First-principles data

Calculations on monoclinic K4NiO4 (space group C2/m, no. 12) (ferromagnetic (001) planes stacked antiferromagnetically) with DFT (r2SCAN) yield a magnetization M of 0.00 μB/atom.
Calculations on orthorhombic VAu2 (space group Cmcm, no. 63) (-3% strain applied along the [100] axis) with DFT (r2SCAN) yield a magnetization M of 0.00 μB/atom.
Calculations on tetragonal MoW3Co8 (space group P-4m2, no. 115) with HSE12 yield a magnetization M of 1.54 μB/atom.
With WC, we obtain for cubic SrVS3 (space group Pm-3m, no. 221) (in the SrSiS3 lattice) a magnetization M of 0.00 μB/atom.
With DFT (PBEsol), we obtain for tetragonal Co3Ni2 (space group P4/mmm, no. 123) a magnetization M of 1.26 μB/atom. In experiments on Co0.6Ni0.4 (alloy, Fm-3m), the saturation moment per atom is 1.33 μB.
Calculations on tetragonal Sc4Fe2O (space group I4/mmm, no. 139) (in the Sc4Ga2O lattice) with DFT (PBEsol) yield a magnetization M of 0.26 μB/atom.
Calculations on Ti2MnSe3S3 (space group Cm) with rVV10 yield a magnetization M of 0.32 μB/atom.
Calculations on tetragonal LuVNO (space group P4/mmm, no. 123) with r2SCAN+SOC yield a magnetization M of 0.00 μB/atom.
Calculations on tetragonal Er2CuO4 (space group I4/mmm, no. 139) with rMS-RPBEl yield a magnetization M of 0.85 μB/atom.
Calculations on tetragonal FeGa4Al (space group I4/mcm, no. 140) (+3% strain applied along the [110] axis) with DFT (r2SCAN) yield a magnetization M of 0.25 μB/atom.
Calculations on MnAlGe (space group Pmmn) (spins 90° spiral) with HISS yield a magnetization M of 0.00 μB/atom. In the lab, MnAlGe (Cu2Sb type, P4/nmm) shows a saturation moment per atom of 0.567 μB.
With vdW-DF-cx, we obtain for trigonal MgMnF6 (space group P312, no. 149) a magnetization M of 0.38 μB/atom.
With DFT (PBEsol), we obtain for cubic Eu2Pt (space group Fm-3m, no. 225) a magnetization M of 4.66 μB/atom.
Calculations on orthorhombic WV3O8 (space group Cmmm, no. 65) ((001) in-plane biaxial strain of +2%) with DFT (PBEsol) yield a magnetization M of 0.35 μB/atom.
With r2SCAN+rVV10, we obtain for orthorhombic NiSeO3 (space group Pnma, no. 62) ((001) in-plane biaxial strain of -3%) (remark: not the ground state) a magnetization M of 0.40 μB/atom.
Calculations on rhombohedral PbVF6 (space group R-3, no. 148) with DFT (r2SCAN) yield a magnetization M of 0.12 μB/atom.
Calculations on Mn2NiSn3 (space group Cmmm) with DFT (PBEsol) yield a magnetization M of 0.65 μB/atom.
With r2SCAN+SOC, we obtain for hexagonal CaCo3CuB (space group P6/mmm, no. 191) a magnetization M of 0.46 μB/atom.
With N12, we obtain for rhombohedral Cs4CrGeBr12 (space group R-3m, no. 166) (+3% strain along [0001], no Poisson relaxation) a magnetization M of 0.12 μB/atom.
Calculations on tetragonal Ni5Au (space group P4/mmm, no. 123) with vdW-DF-cx yield a magnetization M of 0.46 μB/atom.
Calculations on Fe3Al (space group Fm-3m) (-1% biaxial strain in the (111) plane) with hybrid DFT (HSE06) yield a magnetization M of 2.00 μB/atom. As measured, unstrained Fe3Al (Fm-3m) has a saturation moment per atom of 1.3 μB.
Calculations on L12 PtCo3 ((110) plane strained biaxially by -2.4%, remaining dimensions unchanged) with DFT (PBEsol) yield a magnetization M of 1.31 μB/atom.
Calculations on Pb2FeTaO6 (space group P4/mmm) with r2SCAN+SOC (remark: not the ground state; doubtful: the k-mesh, or the interpolation on it, may be too coarse) yield a magnetization M of 0.49 μB/atom.
With DFT (PBEsol), we obtain for tetragonal TiAg3 (space group I4/mmm, no. 139) a magnetization M of 0.13 μB/atom.